Calculated properties

r2SCAN ΔSCF on r2SCAN+rVV10 geometries predicts that a Ta atom (in C16H40N4Ta, which has no bond to the surface; bonded to 4 N) of reacted Ta(NtBu)(NEt2)3 (turned into C16H40N4Ta (with H from the slab, with no bond to the surface)) on (0001) face of beta-Si3N4 bearing 6.0 OH and 6.0 NH species per square nanometre (adsorption density 0.67 nm⁻²) (remark: its lab check passed, but had no case like this; the surface is metastable, as it has a lower form; its calibration, in a metal, may not carry over; other products may be lower; less sure for a transition metal in a compound) has a Ta 4f7/2 core ionization energy (relative to the vacuum level of the surface with no adsorbate, calibrated using one experimental peak) of 30.17 eV. r2SCAN ΔSCF on r2SCAN+rVV10 geometries predicts that a surface Ta atom (bonded to 10 Ta, and to Cl and Hf of the adsorbate; 0.1 Å below the adsorbate-free surface's top heavy atom; one of 2 alike) beside intact adsorbed HfCl4 on uncovered (110) face of tantalum (adsorption density 0.81 nm⁻²) (remark: its lab check passed, but had no case like this; partly dissociated, with a bond stretched by over 18%) has a Ta 4f7/2 core-level binding energy (CLBE, Fermi-level reference, aligned to one measured peak) of 21.70 eV, a Ta 4f7/2 relative binding energy (substrate line set to zero) of 0.14 eV, a Ta 4f7/2 initial-state shift vs. the substrate line of 0.14 eV and a screening component of the substrate-referenced tantalum 4f7/2 binding-energy shift of 0.00 eV. HSE06 ΔSCF on r2SCAN+rVV10 geometries gives a Ta atom (bonded to 5 F, and to O of the surface) of intact adsorbed TaF5 on TMS-functionalized α-cristobalite SiO2(101) with 2.4 O-TMS and 2.4 OH per nm² (adsorption density 0.61 nm⁻²) (remark: its lab check passed, but had no case like this; one of several forms of this termination; its calibration, in a metal, may not carry over; less sure, as electrons probably drifted into a level that the hole pulls down; less sure for a transition metal in a compound) a Ta 4f7/2 core ionization energy (relative to the vacuum level of the surface with no adsorbate, calibrated using one experimental peak) of 33.95 eV. PBEsol ΔSCF on r2SCAN+rVV10 geometries gives a surface Ta atom (bonded to 5 N, and to C of the adsorbate; 0.4 Å below the adsorbate-free surface's top heavy atom; one of 2 alike) beside intact adsorbed W(CO)6 on bare, distorted (100) surface of cubic TaN (adsorption density 0.65 nm⁻²) (remark: its lab check passed, but had no case like this; the thin slab distorts; the surface is metastable, as it has a lower form; a lower magnetic state wasn't used; the slab is probably too thin, so it may be 0.4 eV off; its calibration, in a metal, may not carry over) a Ta 4f7/2 core-level binding energy (CLBE, Fermi-level reference, aligned to one measured peak) of 23.38 eV. HSE06 ΔSCF on r2SCAN+rVV10 geometries predicts that a Ta atom (in Cl4Ta; bonded to 4 Cl, and to 2 O of the surface) of reacted TaCl5 (split into Cl4Ta (on O and Zn) and Cl (on Zn)) on hydroxylated wurtzite ZnO(0001) surface with 5.6 OH per nm² in bridge sites (adsorption density 0.92 nm⁻²) (remark: its lab check passed, but had no case like this; the slab has an unscreened polarization field; the slab's own field lowers the top's lines by roughly 0.2 eV against the substrate's; its calibration, in a metal, may not carry over; other products may be lower; less sure, as electrons probably drifted into a level that the hole pulls down; less sure for a transition metal in a compound) has a Ta 4f7/2 core ionization energy (relative to the vacuum level of the surface with no adsorbate, calibrated using one experimental peak) of 29.60 eV. HSE06 ΔSCF on r2SCAN+rVV10 geometries gives a Ta atom (in C8H24N4Ta; bonded to 4 N, and to 2 O of the surface) of the adsorbed product of the step O-H* + Ta(NMe2)5 → O-Ta(NMe2)4* + HNMe2 on hydroxylated hexagonal La2O3(0001), with 10.0 OH per nm² (coverage 0.83 per nm²) (remark: its lab check passed, but had no case like this; one of several forms of this termination; the surface is metastable, as it has a lower form; its calibration, in a metal, may not carry over; the product may have lower forms; a little less sure, as it converged slowly; less sure for a transition metal in a compound) a Ta 4f7/2 core ionization energy (relative to the vacuum level of the surface with no adsorbate, calibrated using one experimental peak) of 28.38 eV. r2SCAN ΔSCF on r2SCAN+rVV10 geometries gives a surface Ta atom (bonded to 5 O, and to S of the adsorbate; 3.8 Å below the adsorbate-free surface's top heavy atom) beside intact adsorbed EtSH on a-Ta2O5 with OH coverage of 4.7 nm⁻² (adsorption density 0.79 nm⁻²) (remark: its lab check passed, but had no case like this; one small patch, and a learned potential made the glass; the surface is metastable, as it has a lower form; its calibration, in a metal, may not carry over; less sure for a transition metal in a compound) a Ta 4f7/2 core ionization energy (relative to the vacuum level of the surface with no adsorbate, calibrated using one experimental peak) of 30.75 eV.